{"formula": "MgAl(PO4)F2", "sg": "Pna21", "xc": "G0W0 from r²SCAN", "calculated excess of the least direct gap over the band gap by G0W0, before the exciton [eV]": 0.00}